Calculated properties

transition-state theory on rev-vdW-DF2//r2SCAN+rVV10 predicts that tricarbonyl(trimethylenemethane)ruthenium adsorbed on a full inhibitor layer of aniline (bound by aniline + OH* → C6H6N* + H2O; 2.3 per nm²), less one molecule per cell, on monoclinic ZrO₂(1̄11), hydroxylated (4.5 bridging OH per nm²) (1.33 nm² supercell, gas pressure 10 Pa) (remark: not checked against measurements; with estimated vibrations) has a log10 of the equilibrium fractional coverage by the intact molecule, ignoring reactions (250 °C) of -5.4. ωB97X-D3(BJ) gives gaseous GeCl2I2⁺ (doublet, cation of: dichlorodiiodogermane) a Hirshfeld charge on the Ge atom of 0.39 e, a Hirshfeld charge on each Cl atom of 0.01 e, a Hirshfeld charge on each I atom of 0.30 e, a Hirshfeld spin population on the Ge atom of 0.01, a Hirshfeld spin population on each Cl atom of 0.00 and a Hirshfeld spin population on each I atom of 0.50. r2SCAN molecular dynamics predicts that one impact of a neutral 25 eV Ar atom on rearranged form of amorphous SiO2 with F (incident along the normal, aimed at a point 0.1 Å from the middle of the widest gap between the top atoms, on a line that passes 1.84 Å from F 0.5 Å below the top and 1.56 Å from O 1.2 Å below the top, slab at 0 K, depths below the host's highest atom, negative above it) (remark: the total energy wasn't well conserved; one trajectory, not a mean; a learned potential made the glass) has a gain in potential energy (at 1.2 fs) of -0.02 eV, a gain in potential energy (at 7.1 fs) of 0.08 eV, a gain in potential energy (at 13 fs) of 0.81 eV, a gain in potential energy (at 19.2 fs) of 3.17 eV, a gain in potential energy (at 25.8 fs) of 4.80 eV and a gain in potential energy (at 32.8 fs) of 3.22 eV. rev-vdW-DF2 predicts that surface-bound CH₃I on silicon-terminated TaSi₂(101̄2) has a shortest bond from adsorbate I to surface Ta of 2.96 Å, a C-H bond length within the adsorbate of 1.09 Å and a C-I bond length within the adsorbate of 2.19 Å.